First-principles data

monoclinic HfO2 (P21/c), interstitial Rh, net spin 0 μB at charge +1 and 1 μB at charge 0 by r2SCAN (remark: one charge is never the lowest (negative U); the host also self-traps holes; such values missed their lab check) => emission width at 0 K (hole capture at charge 0) 0.51 eV